optB88-vdW//rev-vdW-DF2 predicts that the elementary step CH2CHCHCH* + * → CHCHCHCH* + H* on Mo(110) (remark: the same calculation in rev-vdW-DF2 missed its lab check) has an E_a from the adsorbed reactant of 0.33 eV.

rev-vdW-DF2 gives SiH2Cl2(ads) → SiHCl2(ads) + H(ads) on NiSi(111) with mixed Ni/Si termination (remark: this method missed its lab check) an E_a from the adsorbed reactant of 0.18 eV and an E_a,app (from the gas-phase reactant) of -0.22 eV.

r2SCAN+rVV10//rev-vdW-DF2 gives the reaction Al(CH3)2Cl* → Al(CH3)2* + Cl* on Al-terminated θ-CuAl2(001) precovered with 2.2 acac per nm² (1.83 nm² cell, acac: acetylacetonate) (remark: the same calculation in rev-vdW-DF2 missed its lab check on clean surfaces' barriers; the surface itself rearranges; the layer has a lower arrangement that the search missed; the saddle has no imaginary mode on a rigid slab) an E_a from the adsorbed reactant of 0.79 eV.

optB88-vdW//rev-vdW-DF2 predicts that the reaction Al(hfac)(CH3)2* → Al(hfac)(CH3)* + CH3* on Cu(111) (hfac: hexafluoroacetylacetonate) (remark: the same calculation in rev-vdW-DF2 missed its lab check) has an E_a from the adsorbed reactant of 0.68 eV and an E_a,app (from the gas-phase reactant) of -0.14 eV.

optB88-vdW//rev-vdW-DF2 predicts that the reaction (EtCp)* → cyclo[C(CHCH3)CHCHCHCH]* + H* on Si-terminated NiSi2(111) (remark: the same calculation in rev-vdW-DF2 missed its lab check) has an E_a from the adsorbed reactant of 0.80 eV.

optB88-vdW//rev-vdW-DF2 predicts that the elementary step CHCH(CH)O* + * → CHCH(C)O* + H* on Ir(211) (remark: the same calculation in rev-vdW-DF2 missed its lab check) has an E_a from the adsorbed reactant of 0.83 eV.

rev-vdW-DF2 predicts that the reaction RuCp2* → Ru(cyclo[CCHCHCHCH])(Cp)* + H* on Ru(0001) precovered with 5.0 O per nm² (cell cross-section 1.59 nm^2) (remark: this method missed its lab check on clean surfaces' barriers) has an E_a from the adsorbed reactant of 0.29 eV and a difference in gas-referenced transition-state energy between the covered and clean surfaces (covered − clean) of 0.13 eV.

rev-vdW-DF2 predicts that the reaction RhCl(PF3)2* → RhCl(PF3)* + PF3* on Al/Rh-terminated RhAl(110) (remark: this method missed its lab check; it probably has a faster way to split; only an estimate, as no saddle converged) has an E_a from the adsorbed reactant of 0.63 eV and an E_a,app (from the gas-phase reactant) of -2.44 eV.

r2SCAN+rVV10//rev-vdW-DF2 predicts that the MoSi2(10-11) surface reaction SiBrI2* → SiI2* + Br* (hexagonal crystal structure, Si-terminated slab) (remark: the same calculation in rev-vdW-DF2 missed its lab check; the surface itself rearranges) has an E_a from the adsorbed reactant of 0.38 eV.

RPBE//rev-vdW-DF2 predicts that the reaction AlI* → Al* + I* on Al-terminated γ-TiAl(110) (remark: may include the slab's own magnetism; the top lies below the separated reactants or products) has an E_a from the adsorbed reactant of 0.83 eV and an E_a,app (from the gas-phase reactant) of -1.28 eV.

r2SCAN+rVV10//rev-vdW-DF2 predicts that dissociation of adsorbed SiH2Cl into SiHCl* and H* on Si-terminated Mo5Si3(110) (remark: the same calculation in rev-vdW-DF2 missed its lab check) has an E_a from the adsorbed reactant of 0.80 eV.

RPBE//rev-vdW-DF2 gives the elementary step *SiH2CH3 → *SiHCH3 + *H over Sc/Si-terminated ScSi(010) (lattice parameters ordered c < a < b) (remark: the program warned about an electronic state) an E_a from the adsorbed reactant of 0.43 eV.

RPBE//rev-vdW-DF2 gives the elementary step HCOOH* + * → HCOO* + H* on Rh(211) an E_a from the adsorbed reactant of 0.57 eV and an E_a,app (from the gas-phase reactant) of 0.19 eV.

rev-vdW-DF2 gives hydrogen transfer to the surface (CH2CHCH2* → CH2CHCH* + H*) on Si-terminated CoSi2(111) with an initial Si adatom density of 16.1 nm⁻² (cell cross-section 1.12 nm^2) (remark: this method missed its lab check on clean surfaces' barriers) an E_a from the adsorbed reactant of 1.50 eV and a reverse activation barrier from the separately adsorbed products of 1.30 eV.

RPBE//rev-vdW-DF2 gives the reaction Ni(acac)* → Ni* + acac* on Al/Ni-terminated NiAl(110) precovered with 12.8 Al per nm² (0.94 nm² cell, acac: acetylacetonate) (remark: an adsorbed state may be short-lived) an E_a from the adsorbed reactant of 0.07 eV.

RPBE//rev-vdW-DF2 predicts that SiBr2Cl2_ads → SiBr2Cl_ads + Cl_ads on silicon-terminated TiSi2(111) with the C54 structure (remark: the reactant is unbound in this method, so this means little) has an E_a from the adsorbed reactant of 0.82 eV.

RPBE//rev-vdW-DF2 predicts that the reaction SiH4* → SiH3* + H* on Ni-terminated δ-Ni2Si(100) (axes b < a < c) has an E_a from the adsorbed reactant of 0.02 eV and an E_a,app (from the gas-phase reactant) of -1.08 eV.

optB88-vdW//rev-vdW-DF2 predicts that the reaction MoO(NH)(OH)Cl* → MoO(OH)Cl* + NH* on Mo/N-terminated β-Mo2N(001) (remark: the same calculation in rev-vdW-DF2 missed its lab check) has an E_a from the adsorbed reactant of 1.40 eV.

rev-vdW-DF2 gives cyclo[CH(SiI)CHCHCHCH]* → (Cp)* + SiI* on RhSi(011) (Si termination, structure type MnP, b < a < c) (remark: this method missed its lab check; further bonds break past the saddle) an E_a from the adsorbed reactant of 0.69 eV.

RPBE//rev-vdW-DF2 gives H2* ⟶ 2 H* on RuAl(100) with Al termination an E_a from the adsorbed reactant of 0.98 eV and an E_a,app (from the gas-phase reactant) of 0.98 eV.

r2SCAN+rVV10//rev-vdW-DF2 predicts that the reaction W(C2H5)Cl4* → WCl4* + C2H5* on W(110) (remark: the same calculation in rev-vdW-DF2 missed its lab check; only an estimate, as no saddle converged) has an E_a from the adsorbed reactant of 0.30 eV.

r2SCAN+rVV10//rev-vdW-DF2 gives the reaction CH3* → CH2* + H* on Ru/Si-terminated CsCl-type RuSi(110) (remark: the same calculation in rev-vdW-DF2 missed its lab check) an E_a from the adsorbed reactant of 0.63 eV.

optB88-vdW//rev-vdW-DF2 predicts that ring cleavage of surface-bound cyclo[C(CHC)CHCHCHCH] to give the open-chain species CHCHCHCHCCHC* on Ni(111) (remark: the same calculation in rev-vdW-DF2 missed its lab check) has an E_a from the adsorbed reactant of 0.94 eV.

r2SCAN+rVV10//rev-vdW-DF2 gives the reaction SiICH2CHCH2* → SiCH2CHCH2* + I* on Si-terminated PtSi(011) (axes b < a < c) (remark: the same calculation in rev-vdW-DF2 missed its lab check) an E_a from the adsorbed reactant of 0.46 eV.